Computed values

According to SevenNet-0 (machine-learned potential), Mo substituting for Ti (site 4 of 4) in HfTi7N8 (C2/m) (1 in 21) has a substitution energy of 3.29 eV.
At the GGA-PBEsol level, the F_N defect in cubic chromium nitride (1 out of 16) (remark: not the ground state) shows a substitution energy of -2.21 eV.
According to r²SCAN, Se substituting for Te (next to 2 Bi, 3 In and 1 Sb) in In2BiSbTe4 (P2/m) (1 in 16) (remark: doubtful: the cells may differ in a second way, such as a distortion that only some of them made, so their differences needn't come from the stated change) has a substitution energy of -0.27 eV.
At the PBEsol+D3(BJ) level, the Pb_Bi defect in BiLaO₂Te (I4mm) (1 out of 5) (remark: doubtful: it includes the strain energy of another functional's geometry) shows a substitution energy of 0.60 eV.
At the GGA-PBEsol level, the Os_Fe defect in FeAl₃ (iron trialuminide) (P4₂/mnm) (1 out of 8) shows a substitution energy of -0.02 eV.
At the r²SCAN level, the Cs_Rb defect in RbBS₃ (P2₁/c) (1 out of 8) (remark: doubtful: the cell isn't fully relaxed) shows a substitution energy of -0.12 eV.
According to r2SCAN+D3(BJ)-ATM, the Sn_Ru defect (site 4 of 4) in Ru₇Ba₂O₁₈ (P1̄) (1 out of 7) (remark: doubtful: it includes the strain energy of another functional's geometry) has a substitution energy of -1.70 eV.
At the TPSS level, P substituting for As in Si3As4 (P-43m) (1 in 16) (remark: doubtful: it includes the strain energy of another functional's geometry) shows a substitution energy of -0.16 eV.
At the HSE level, the Ge_In defect in Al₂GaInN₄ (P4̄2c) (1 out of 4) shows a substitution energy of 1.38 eV.
According to HSE, the Cu_Au defect in AuCo₂Sc₅ (Fmmm) (1 out of 4) has a substitution energy of 1.51 eV.
According to LDA, the Bi_Sn defect (site 2 of 3) in Sn₃Pb₃SSe₅ (P3m1) (1 out of 12) (remark: doubtful: it includes the strain energy of another functional's geometry) has a substitution energy of 0.32 eV.
At the HSE level, Ag substituting for Cd in CdZn2Se3 (I-4m2) (1 in 5) (remark: doubtful: it includes the strain energy of another functional's geometry) shows a substitution energy of 2.17 eV.
At the PET-OMat-S (machine-learned potential) level, Ga substituting for In in InAl2As3 (Cc) (1 in 8) shows a substitution energy of -0.16 eV.
At the HSE level, Sr substituting for Rb in Cs3RbHg2Sn2 (Pm) (1 in 4) shows a substitution energy of 0.20 eV.
According to WC, the P_Sn defect in scrutinyite-type tin dioxide (1 out of 8) has a substitution energy of 0.83 eV.
At the HSE level, the H_O defect (site 5 of 5) in Y₂Si₂O₇ (yttrium disilicate) (P2₁/m) (1 out of 28) shows a substitution energy of 6.80 eV.
At the r2SCAN+D3(BJ) level, the H_O defect (4-fold site) in indium vanadate-V (1 out of 32) (remark: doubtful: it includes the strain energy of another functional's geometry) shows a substitution energy of 3.43 eV.
According to HSE, Pt substituting for Rh in IrRhZnAl (F-43m) (1 in 8) (remark: doubtful) has a substitution energy of -0.16 eV.
According to GGA-PBEsol, the Cl_B defect in IrB (iridium monoboride) (P6̄m2) (1 out of 18) has a substitution energy of 3.96 eV.
At the PET-OMat-S (machine-learned potential) level, the Ag_Mg defect in InZnScMg (F4̄3m) (1 out of 8) shows a substitution energy of -0.04 eV.
According to GGA-PBEsol, the P_Ge defect (next to 1 Ge and 3 Si) in SnGeSi₄ (P3m1) (1 out of 6) has a substitution energy of 0.55 eV.
At the LDA level, the Pd_Cu defect in Al₃Cu₂La (P6/mmm) (1 out of 18) (remark: doubtful: it includes the strain energy of another functional's geometry) shows a substitution energy of -1.30 eV.
At the LDA level, Bi substituting for Sn in YZnSn (P63/mmc) (1 in 12) (remark: doubtful: it includes the strain energy of another functional's geometry) shows a substitution energy of 0.39 eV.
According to MS-PBEl, the Bi_Sb defect in Ca₅Sb₃ (P6₃/mcm) (1 out of 12) (remark: doubtful: it includes the strain energy of another functional's geometry) has a substitution energy of 0.35 eV.
At the WC level, Cd substituting for Mn in Mn2Co4AlGe (R-3m) (1 in 8) (remark: doubtful: it includes the strain energy of another functional's geometry) shows a substitution energy of 2.18 eV.
At the r²SCAN level, the B_Ga defect in ordered In₀.₇₅Ga₀.₂₅As (Amm2) (1 out of 4) shows a substitution energy of 2.18 eV.
At the GGA-PBEsol level, the Pd_Ni defect (next to 5 Co, 2 Fe and 5 Ni) in Ni₄Co₃Fe₂ (C2/m) (1 out of 16) shows a substitution energy of 0.30 eV.
According to MACE-MPA-0 (machine-learned potential), the Cu_Au defect in Au₂Pt₃ (P3̄m1) (1 out of 14) has a substitution energy of -0.47 eV.
According to GGA-PBEsol, Ti substituting for Y in YNiIn (P31m) (1 in 9) has a substitution energy of 0.99 eV.
At the HSE level, the Bi_Te defect (next to 2 Cd and 2 Hg) in HgCd₄S₃Te₂ (Cm) (1 out of 6) (remark: doubtful: it includes the strain energy of another functional's geometry) shows a substitution energy of 1.90 eV.
According to r2SCAN+SOC, the Se_P defect in V₃P (Pm3̄n) (1 out of 8) has a substitution energy of 1.45 eV.
According to GGA-PBEsol, the Mn_Cd defect (site 5 of 5) in ordered CdSe₀.₃₇₅Te₀.₆₂₅ (Cm) (1 out of 16) has a substitution energy of 0.85 eV.